Computed values

With r2SCAN+rVV10, we obtain for Hg9Po4Se5 [I-4m2] (remark: without spin-orbit coupling) a calculated band gap of 0.00 eV. With Boltzmann equation in PET-MAD, on a structure that the potential relaxed and DFT didn't, we obtain for osmium ditelluride [P-31m] (temperature: 300) a MLIP-BTE fraction of phonon thermal conductivity arising from intermode tunneling at 300 K of 1.34 %, a relative weight of the four-phonon channel in the scattering of phonons that carry heat, from MLIP-based Boltzmann transport at 300 K of 4.1 %, a phonon mean-free-path at a normalised accumulated thermal conductivity of 0.5 at 300 K (Peierls–Boltzmann equation, ML interatomic potential) of 55.1 nm, a MLIP lattice thermal conductivity in the a direction at 300 K from the phonon BTE of 6.77 W/mK, a MLIP-based phonon thermal conductivity in the b direction at 300 K from Boltzmann transport theory of 6.77 W/mK and a κ_ph ∥ c (300 K, BTE, ML potential) of 9.16 W/mK. Calculations on Ge4Te5 [P-3m1] with r2SCAN+rVV10 yield a D_calc of 6.14 g/cm³, an energy relative to competing phases of 24 meV per atom, a cohesive energy of 3.23 eV atom⁻¹ and a total DOS at the Fermi energy of 0.35 per eV per atom. With DFT (r2SCAN), we obtain for Nb2TiB [Pmmn] a V/N of 14.3 Å³ per atom. With r2SCAN+rVV10, we obtain for the (0001) lead(IV) sulfide surface [P-3m1] an IP of 6.86 eV. Calculations on AlFeNaH6 [P4_2/mmc] with hybrid DFT (HSE06) yield a calculated minimum direct band gap of 2.96 eV. Calculations on BaRbSb [Pnma] with DFT (r2SCAN) yield a calculated band gap of 1.14 eV. Calculations on SnZn2BeP2Te2 [P-4m2] with r2SCAN+rVV10 yield an elastic shear modulus of 38 GPa and an elastic modulus (E) of 95 GPa.